crystal  case  functional  remark  harmonic freq. (intensity-weighted avg.) [1/cm]
(101)-oriented alpha-cristobalite SiO₂ with 4.9 surface NH₂ sites per nm²  band of the scissor of NH2 bonded to Si (7 modes per cell) at the reacting site before the step N-H* + HfCl4 → N-HfCl3* + HCl, in-plane cell area of 1.6 nm²  rev-vdW-DF2  such values missed their lab check in r2SCAN+rVV10; one of several forms of this termination  1537